Simulation summary

Q: What does ωB97X-D3(BJ) give for the reactant complex (RC) of the protolysis InF3(g) + HCOOH(g) → In(HCOO)F2(g) + HF(g) (singlet state)?
A: The H–F distance (bond formed in the reaction) is 1.45 angstrom and the hydrogen-fluorine bond order from Mayer analysis for the bond that the reaction forms is 0.20.

Task: estimate the ωB97X-D3(BJ) result for the entrance-channel complex for gas-phase MoOF4 + Si(OOH)(OSiH3)3 → MoO(OOSi(OSiH3)3)F3 + HF (singlet; second reactant: a molecular model of a hydroperoxide; surface modeled: silica).
Answer: H–F distance (bond formed in the reaction) 1.99 angstrom and hydrogen-fluorine bond order from Mayer analysis for the bond that the reaction forms 0.03

Task: estimate the ωB97X-D3(BJ) result for the transition state for the gas-phase protolysis reaction TiF4 + H2O2 → Ti(OOH)F3 + HF (via the spin-singlet route).
Answer: H···F separation in the nascent bond 1.12 angstrom and Mayer's bond order for the nascent hydrogen-fluorine bond 0.52

Q: What does ωB97X-D3(BJ) give for the transition state for the gas-phase protolysis reaction ZrF4 + CH3OH → Zr(CH3O)F3 + HF (via the spin-singlet route)?
A: The H···F separation in the nascent bond is 1.06 angstrom and the Mayer's bond order for the nascent hydrogen-fluorine bond is 0.63.

Q: What does ωB97X-D3(BJ) give for the transition state for the gas-phase protolysis reaction WF6 + HI → WF5I + HF (via the spin-singlet route)?
A: The H···F separation in the nascent bond is 1.30 angstrom and the Mayer's bond order for the nascent hydrogen-fluorine bond is 0.27.

Q: What does ωB97X-D3(BJ) give for the transition state of the gas-phase protolysis IrF6 + (CH3)3CNH2 → Ir((CH3)3CNH)F5 + HF (quartet path)?
A: The H···F separation in the nascent bond is 0.97 angstrom and the Mayer's bond order for the nascent hydrogen-fluorine bond is 0.85.

Task: estimate the ωB97X-D3(BJ) result for the gas-phase reaction MoOF4 + Si(NH2)4 → MoO(NHSi(NH2)3)F3 + HF (second reactant: a molecular model of an amino group; surface modeled: silicon nitride).
Answer: length of the newly formed H–F bond in the second product 0.93 angstrom and H-F Mayer BO (bond formed, product 2) 0.97

Q: What does ωB97X-D3(BJ) give for the transition structure of the gas-phase WF6 + SiF(OH)(OSiH3)2 → W(OSiF(OSiH3)2)F5 + HF reaction (singlet path; second reactant: a molecular model of a silanol beside a fluoride; surface modeled: silica)?
A: The H···F separation in the nascent bond is 1.08 angstrom and the Mayer's bond order for the nascent hydrogen-fluorine bond is 0.59.

Task: estimate the ωB97X-D3(BJ) result for the gas-phase reaction HF + cyclo[OSiH2OSiH2OSiH2] → HOSiH2OSiH2OSiH2F (second reactant: a molecular model of a siloxane ring of three Si; surface modeled: silica).
Answer: H–F bond distance (reacting bond, first reactant) 0.93 angstrom, Mayer bond order of the reacting H-F bond in the first reactant 0.97, length of the silicon–oxygen bond that reacts in the second reactant 1.64 angstrom, Mayer bond index for the Si-O bond that reacts in the second reactant 1.11 and reaction-site Si charge in the second reactant from Hirshfeld population analysis 0.51 e

Q: What does ωB97X-D3(BJ) give for the gas-phase reaction HF + SiH(OSiH3)3 → H2 + SiF(OSiH3)3 (second reactant: a molecular model of a hydride; surface modeled: silica)?
A: The H–F bond distance (reacting bond, first reactant) is 0.93 angstrom, the Mayer bond order of the reacting H-F bond in the first reactant is 0.97, the length of the silicon–hydrogen bond that reacts in the second reactant is 1.47 angstrom, the Mayer bond index for the Si-H bond that reacts in the second reactant is 0.97 and the reaction-site Si charge in the second reactant from Hirshfeld population analysis is 0.56 e.

Task: estimate the ωB97X-D3(BJ) result for the gas-phase reaction MoOF4 + SiF(OH)(OSiH3)2 → MoO(OSiF(OSiH3)2)F3 + HF (second reactant: a molecular model of a silanol beside a fluoride; surface modeled: silica).
Answer: length of the newly formed H–F bond in the second product 0.93 angstrom and H-F Mayer BO (bond formed, product 2) 0.97

Q: What does ωB97X-D3(BJ) give for the transition state for the gas-phase protolysis reaction NbF5 + HCOOH → Nb(HCOO)F4 + HF (via the spin-singlet route)?
A: The H···F separation in the nascent bond is 0.97 angstrom and the Mayer's bond order for the nascent hydrogen-fluorine bond is 0.84.

Q: What does ωB97X-D3(BJ) give for the reactant-complex minimum on the gas-phase potential energy surface for the silylation AlF3 + SiH4 → Al(SiH3)F2 + HF (singlet state)?
A: The H–F distance (bond formed in the reaction) is 2.59 angstrom and the hydrogen-fluorine bond order from Mayer analysis for the bond that the reaction forms is 0.00.

Task: estimate the ωB97X-D3(BJ) result for the transition state for the gas-phase protolysis reaction AlF3 + HCl → AlClF2 + HF (via the spin-singlet route).
Answer: H···F separation in the nascent bond 1.25 angstrom and Mayer's bond order for the nascent hydrogen-fluorine bond 0.33

Q: What does ωB97X-D3(BJ) give for the first-order saddle point along the gas-phase silylation pathway from ZrF4 + SiH4 to Zr(SiH3)F3 + HF (via the spin-singlet route)?
A: The H···F separation in the nascent bond is 1.06 angstrom and the Mayer's bond order for the nascent hydrogen-fluorine bond is 0.60.

Q: What does ωB97X-D3(BJ) give for the gas-phase reaction MoOF4 + Si(OH)(NH2)3 → MoO(OSi(NH2)3)F3 + HF (second reactant: a molecular model of a silanol on nitride; surface modeled: silicon nitride)?
A: The length of the newly formed H–F bond in the second product is 0.93 angstrom and the H-F Mayer BO (bond formed, product 2) is 0.97.

Task: estimate the ωB97X-D3(BJ) result for the transition state of the gas-phase reaction WF6 + SiH(OSiH3)3 → W(Si(OSiH3)3)F5 + HF (singlet path; second reactant: a molecular model of a hydride; surface modeled: silica).
Answer: H···F separation in the nascent bond 1.15 angstrom and Mayer's bond order for the nascent hydrogen-fluorine bond 0.40

Q: What does ωB97X-D3(BJ) give for the gas-phase encounter complex of HF and Si(NH2)4 leading to NH3 and SiF(NH2)3 (singlet; second reactant: a molecular model of an amino group; surface modeled: silicon nitride)?
A: The scissile H–F bond distance is 0.98 angstrom, the Mayer bond index of the H-F bond that the reaction cleaves is 0.83, the scissile Si–N bond distance is 1.76 angstrom, the Mayer bond index of the Si-N bond that the reaction cleaves is 1.03, the H–N distance (bond formed in the reaction) is 1.62 angstrom and the hydrogen-nitrogen bond order from Mayer analysis for the bond that the reaction forms is 0.18.

Q: What does ωB97X-D3(BJ) give for the reactant complex (RC) of the protolysis WOF4(g) + CH3OH(g) → WO(CH3O)F3(g) + HF(g) (singlet state)?
A: The H–F distance (bond formed in the reaction) is 2.43 angstrom and the hydrogen-fluorine bond order from Mayer analysis for the bond that the reaction forms is 0.00.

Task: estimate the ωB97X-D3(BJ) result for the first-order saddle point along the gas-phase silylation pathway from HfF4 + SiH2Cl2 to Hf(SiHCl2)F3 + HF (via the spin-singlet route).
Answer: H···F separation in the nascent bond 1.05 angstrom and Mayer's bond order for the nascent hydrogen-fluorine bond 0.62

Q: What does ωB97X-D3(BJ) give for the transition structure of the gas-phase WF6 + Si(NH2)4 → W(NHSi(NH2)3)F5 + HF reaction (singlet path; second reactant: a molecular model of an amino group; surface modeled: silicon nitride) (remark: another of the model's groups binds in the highest saddle, which may lie too low)?
A: The H···F separation in the nascent bond is 1.12 angstrom and the Mayer's bond order for the nascent hydrogen-fluorine bond is 0.54.

Task: estimate the ωB97X-D3(BJ) result for the transition state (TS) of MoF6(g) + C6H5OH(g) → Mo(OC6H5)F5(g) + HF(g) (singlet path; second reactant: a molecular model of a phenolic hydroxyl; surface modeled: an oxidised carbon mask, or a resist).
Answer: H···F separation in the nascent bond 1.08 angstrom and Mayer's bond order for the nascent hydrogen-fluorine bond 0.60

Q: What does ωB97X-D3(BJ) give for the first-order saddle point along the gas-phase silylation pathway from TiF4 + SiH4 to Ti(SiH3)F3 + HF (via the spin-singlet route)?
A: The H···F separation in the nascent bond is 1.11 angstrom and the Mayer's bond order for the nascent hydrogen-fluorine bond is 0.51.

Task: estimate the ωB97X-D3(BJ) result for the transition state (TS) of MoOF4(g) + HOSiH2OSiH2OH(g) → MoO(OSiH2OSiH2OH)F3(g) + HF(g) (singlet path; second reactant: a molecular model of a pair of neighbouring silanols; surface modeled: silica).
Answer: H···F separation in the nascent bond 1.20 angstrom and Mayer's bond order for the nascent hydrogen-fluorine bond 0.42

Task: estimate the ωB97X-D3(BJ) result for the product-side complex in the gas-phase protolytic ligand exchange MoF6 + H2O2 → Mo(OOH)F5 + HF (singlet state).
Answer: H–F distance (bond formed in the reaction) 0.95 angstrom and hydrogen-fluorine bond order from Mayer analysis for the bond that the reaction forms 0.91

Task: estimate the ωB97X-D3(BJ) result for the transition state for the gas-phase protolysis reaction IrF6 + HCOOH → Ir(HCOO)F5 + HF (quartet path).
Answer: H···F separation in the nascent bond 0.94 angstrom and Mayer's bond order for the nascent hydrogen-fluorine bond 0.91

Q: What does ωB97X-D3(BJ) give for the gas-phase proton-transfer reaction RhF6 + HI → RhF5I + HF?
A: The length of the newly formed H–F bond in the second product is 0.93 angstrom and the H-F Mayer BO (bond formed, product 2) is 0.97.

Task: estimate the ωB97X-D3(BJ) result for the reactant complex (RC) of the protolysis IrF6(g) + CH3OH(g) → Ir(CH3O)F5(g) + HF(g) (on the quartet potential energy surface).
Answer: H–F distance (bond formed in the reaction) 1.13 angstrom and hydrogen-fluorine bond order from Mayer analysis for the bond that the reaction forms 0.53

Task: estimate the ωB97X-D3(BJ) result for the transition state for the gas-phase protolysis reaction TiF4 + HCl → TiClF3 + HF (via the spin-singlet route).
Answer: H···F separation in the nascent bond 1.17 angstrom and Mayer's bond order for the nascent hydrogen-fluorine bond 0.42

Task: estimate the ωB97X-D3(BJ) result for the product complex for WF6 + HOSiH2OSiH2OH → W(OSiH2OSiH2OH)F5 + HF in the gas phase (singlet; second reactant: a molecular model of a pair of neighbouring silanols; surface modeled: silica).
Answer: H–F distance (bond formed in the reaction) 0.95 angstrom and hydrogen-fluorine bond order from Mayer analysis for the bond that the reaction forms 0.89